Computed values

Calculations on MnCo (Pmma) with HSE yield a density of states within about 0.2 eV of the Fermi level of 0.432 states/eV per atom and a mean Fermi velocity of 5.742 10⁵ m/s.